1. Fe4Ni (space group R-3m), (10-11) surface, 4.2 Å film: PBEsol+DMFT largest long-lived d-shell local moment in the paramagnetic state 2.628 Bohr magnetons, max. instantaneous d moment 2.808 Bohr magnetons